With r²SCAN+rVV10, we obtain for the (1 0 0) face of Mn7 N2 Zn1 (P4/mmm) an E_surf of 1.65 J m-2.